First-principles data

When VCu2LiS3Se (Cm) is calculated with DFT-r2SCAN, the formation enthalpy is -0.88 eV/atom.

When La2Mn2O3Te2 (I4/mmm) (-1.6% biaxial strain in the (100) plane) is calculated with DFT-HSE06, the average volume per atom is 19.7 A^3/atom.

When rhombohedral Sb2Te3 (under uniaxial strain of +0.8% in the [1-100] direction) is calculated with MACE-MPA-0+D3(BJ) (machine-learned potential), the strain energy per atom is 0.223 meV/atom and the uniaxial tensile stress (negative in compression) is 0.285 GPa.

We ran DFT-PBEsol on Mg3Ga2O6 (R3m) (remark: doubtful) and found that its hole effective mass (harmonic mean over directions) is 2.649 m0.

We ran PBEsol+DMFT on praseodymium chromium oxide (PrCrO3) (R-3c) and found that its largest persistent d-electron local moment in the paramagnet is 2.864 μ_B and its largest instantaneous d-shell magnetic moment is 3.015 μ_B.

When tin mercury zinc telluride (SnHg2ZnTe4) (R3m) is calculated with DFT-r2SCAN (remark: without LO-TO splitting), the highest optical phonon frequency at Γ is 162 1/cm.

When Cr6O (P-31m) is calculated with DFT-PBEsol, the C33 is 431.0 GPa, the C44 is 36.64 GPa, the ν_H is 0.400, the longitudinal wave speed c_L in a polycrystal is 6.903 km s⁻¹, the transverse acoustic velocity v_T in polycrystalline form is 2.818 km s⁻¹ and the Θ_D (elastic) is 432.5 K.

We ran DFT-r2SCAN on Zr6Ag3AlIn2 (Cmmm) and found that its average distance between In and its 12 nearest neighbours is 3.090 Å.

We ran DFT-HSE06 on Sc2TeSe (R-3m) (remark: doubtful: it includes the strain energy of another functional's geometry) and found that its energy per atom referenced to the P63/mmc structure is 67.14 meV/atom.

We ran DFT (LDA) on potassium zinc oxide (K2ZnO2) (I4/mmm) and found that its average volume per atom is 18.4 A^3/atom.

We ran TM on MgZrIrIn intermetallic (F-43m) (under uniaxial strain of +3% in the [110] direction) and found that its average volume per atom is 17.9 A^3/atom.

When Hg5S2Se2Te (Imm2) is calculated with DFT-PBEsol, the bulk modulus B is 52 GPa.

When scandium indium gallium nitride (Sc3In3Ga2N8) (P2/m) is calculated with DFT-r2SCAN, the lowest optical phonon frequency at Γ (imaginary shown as negative) is 71.83 1/cm, the orientationally averaged electronic relative permittivity ε_r,∞ is 8.457 and the directionally averaged long-wavelength refractive index is 2.908.

When AgLaY intermetallic (Cmcm) is calculated with DFT-PBEsol, the density of states within about 0.2 eV of the Fermi energy is 0.993 states/eV per atom, the shear modulus (VRH average) is 24.67 GPa, the modulus of elasticity (Hill average) is 62.88 GPa, the ν_H is 0.274, the longitudinal wave speed c_L in a polycrystal is 3.388 km s⁻¹ and the transverse acoustic velocity v_T in polycrystalline form is 1.889 km s⁻¹.

When CoNi5 intermetallic (P-62m) is calculated with SevenNet-0 (machine-learned potential), the formation enthalpy is 0.03 eV/atom.

When barium titanium fluoride (BaTiF6) (R-3m) is calculated with DFT-PBEsol, the static dielectric constant is 13.0.